dehydrated amorphous SiO2 with strained, exposed Si sites and 1.4 free OH/nm², Si atom (bonded to 3 C and N; one of 2 alike) of intact adsorbed SiMe3(NHSiMe3), adsorbate coverage of 0.69 per nm² by r2SCAN ΔSCF on r2SCAN+rVV10 geometries (remark: its lab check passed, but had no case like this; one small patch, and a learned potential made the glass; the surface is metastable, as it has a lower form) -> silicon 2p3/2 ionisation energy referred to the adsorbate-free surface's vacuum level after calibration against a single measured line 107.14 eV, Si 2p3/2 binding energy shift relative to the substrate peak -1.67 eV, Si 2p3/2 CLS in the initial-state approximation, relative to the substrate peak -1.21 eV, core-hole screening contribution to the Si 2p3/2 BE shift relative to the substrate signal -0.46 eV
H-terminated Si(111) (one H per top-layer Si atom), surface Si atom (bonded to 3 Si, and to O of the adsorbate; 0.7 Å below the adsorbate-free surface's top heavy atom; one of 2 alike) beside reacted RuO4 (split into Ru (on Si), 2 × OH (with H from the slab, on Si) and 2 × O (on Si)), adsorbate coverage of 0.87 per nm² by HSE06 ΔSCF on r2SCAN+rVV10 geometries (remark: its lab check passed, but had no case like this; other products may be lower) -> silicon 2p3/2 ionisation energy referred to the adsorbate-free surface's vacuum level after calibration against a single measured line 104.89 eV, Si 2p3/2 binding energy shift relative to the substrate peak 0.83 eV
bare CoSi2(111), ending in a Si-Co-Si trilayer, surface Si atom (bonded to 3 Co and 3 Si, and to F of the adsorbate; 0.1 Å below the adsorbate-free surface's top heavy atom; one of 2 alike) beside reacted XeF2 (split into Xe (with no bond to the surface) and 2 × F (on Si)), coverage 0.91 per nm² by PBEsol ΔSCF on r2SCAN+rVV10 geometries (remark: its lab check passed, but had no case like this; other products may be lower) -> E_B(Si 2p3/2) (E_F = 0, calibrated to one experimental line) 99.91 eV, Si 2p3/2 binding energy shift relative to the substrate peak 0.33 eV
clean (010) face of orthorhombic NiSi (Pnma, shortest axis b), Si atom (bonded to 2 H and 2 Cl, and to Si of the surface) of intact adsorbed SiH2Cl2, adsorbate coverage of 0.89 per nm² by PBEsol ΔSCF on r2SCAN+rVV10 geometries (remark: its lab check passed, but had no case like this; the thin slab distorts; the surface is metastable, as it has a lower form; at best metastable, as a reacted form is lower) -> E_B(Si 2p3/2) (E_F = 0, calibrated to one experimental line) 100.60 eV, Si 2p3/2 binding energy shift relative to the substrate peak 0.84 eV